Simulation summary

HSE06 hybrid DFT run on Nb₃B₄ (space group Immm) finished: lowest q = 0 optical phonon frequency ν_opt (minus sign if imaginary) = 202.2 1/cm